TmPt2Si2(101) surface in I4/mmm | r2SCAN meta-GGA | E_vac − EF 3.65 eV
Pt5InSi(113) surface in P4/mmm | r2SCAN meta-GGA | E_vac − EF 5.02 eV
ScPt2Si in Cmcm, (132) surface | r2SCAN meta-GGA | E_vac − EF 4.11 eV
Pt4Si(111) surface in P4/nmm | r2SCAN meta-GGA | E_vac − EF 5.21 eV
ErPtSi in Pnma, (301) surface | r2SCAN meta-GGA | E_vac − EF 3.84 eV